Calculated properties

clean Cu(110) surface, surface Cu atom (bonded to 7 Cu, and to Si of the adsorbate; 0.1 Å above the adsorbate-free surface's top heavy atom; one of 2 alike) beside the adsorbed product of the step SiMe3(NMe2) → SiMe3* + NMe2*, coverage 0.93 per nm² by PBEsol ΔSCF on r2SCAN+rVV10 geometries (remark: its lab check passed, but had no case like this; the product may have lower forms) -> Cu 2p3/2 core-level binding energy (CLBE, Fermi-level reference, aligned to one measured peak) 932.59 eV, Cu 2p3/2 binding energy shift relative to the substrate peak -0.22 eV